Crystal, Symmetry, System, Theory, "Tr(κ_ph)/3 at T = 300 K from the phonon Boltzmann equation at the r2SCAN+U level, with one atomic species assigned a different mass [W m⁻¹ K⁻¹]", "Lattice thermal conductivity along the most conductive direction at 300 K from the Boltzmann transport equation (r2SCAN+U, atomic mass of one element changed) [W m⁻¹ K⁻¹]", "Lattice thermal conductivity along the least conductive direction at 300 K (BTE, r2SCAN+U, atomic mass of one element modified) [W m⁻¹ K⁻¹]", "Ratio of κ_ph in the most conductive direction to that in the least conductive at 300 K with one element assigned a different mass (BTE, r2SCAN with Hubbard U)", "Isotopically pure κ_lat at 300 K (orientational average, phonon BTE, r²SCAN+U, mass substitution on one element) [W m⁻¹ K⁻¹]", "Mean relative phonon linewidth at 300 K (BTE, r2SCAN+U, one element's mass changed) [%]"
delafossite ScCuO2, No. 166, "temperature: 300, mass of: Cu, mass: 16.0", "Boltzmann equation in r²SCAN+U, with Cu's mass set to 16", 32.09, 41.24, 27.52, 1.50, 32.24, 1.30